Formula  Symmetry  System  Theory  Remark  Result  expt.
CsHgCoH6  P312  at 3 GPa  GLLB-SC  -  mh* (harmonic average over directions) 0.976 mₑ  -
InScZnO4  R3m  -  DFT (r2SCAN)  doubtful  mh* (harmonic average over directions) 1.933 mₑ  -
ordered YGa0.5Al0.5N2  C2/m, no. 12  uniaxially strained by +1% along [010]  DFT (PBEsol)  -  mh* (harmonic average over directions) 0.520 mₑ; strain energy 0.523 meV atom⁻¹; uniaxial normal stress (compression negative) 1.493 GPa  -
TiSSe  I212121, no. 24  uniaxially strained by +2% along [010]  WC  -  mh* (harmonic average over directions) 0.783 mₑ  -
InAlCdS2Te2  C2, no. 5  -  PBEsol+D3(BJ)  -  mh* (harmonic average over directions) 0.269 mₑ  -
Al2GeS  I-42d, no. 122  at 6 gigapascals  mBJ  -  mh* (harmonic average over directions) 0.610 mₑ; optical transition energy (median) 4.561 eV  -
anatase (TiO2)  -  -  DFT (r2SCAN)  -  mh* (harmonic average over directions) 1.470 mₑ  hole mass = 0.8 m_e (anatase, 298 K)
C4Cl3CoO4Ge  R3, no. 146  -  rVV10  doubtful  mh* (harmonic average over directions) 8.201 mₑ  -
C17H15NO4  P1, no. 1  -  r²SCAN+D3(BJ)-ATM  doubtful  mh* (harmonic average over directions) 5.970 mₑ  -
C7H5BrO2  P21  -  rVV10  doubtful  mh* (harmonic average over directions) 2.337 mₑ  -
Mg2SnO4  Cmc21  -  revTPSS  doubtful  mh* (harmonic average over directions) 1.716 mₑ  -
Zn3BeSe4  P-43m, no. 215  -  GLLB-SC  -  mh* (harmonic average over directions) 0.347 mₑ  -
GaIn2Se2S  P3m1, no. 156  shear strain of +2.4% between the [1-100] and [0001] directions  rev-vdW-DF2  -  mh* (harmonic average over directions) 0.122 mₑ; strain energy 0.528 meV atom⁻¹; shear stress 0.271 GPa  -
Rb2PbCl4  C2/m  -  mTASK  -  mh* (harmonic average over directions) 2.129 mₑ  -
Hf4Y3LaO14  R-3m, no. 166  (0001) in-plane biaxial strain of -1.5%  DFT (r2SCAN)  doubtful  mh* (harmonic average over directions) 0.778 mₑ  -
Cd2GeO4  Pbam  -  DFT (LDA)  -  mh* (harmonic average over directions) 2.055 mₑ  -